Crystal & Symmetry & Case & Functional & Remark & Highest Γ-point phonon frequency [cm^-1] \\
\hline
IrSb3 & Im-3 & -1.6% uniaxial strain along [111] & r²SCAN & without LO-TO splitting & 214 \\
Ge$_2$Si & I$\bar{4}$m2 & under biaxial strain of -1% in the (001) plane & GFN1-xTB (tight binding) & without LO-TO splitting & 332 \\
ordered NiP$_{0.5}$As$_{0.5}$ & P$\bar{6}$m2 & under biaxial strain of +3% in the (0001) plane & PBEsol & without LO-TO splitting & 339 \\
magnesium mercury zinc oxide MgHgZnO$_3$ & P3m1 & - & revPBE & without LO-TO splitting & 567 \\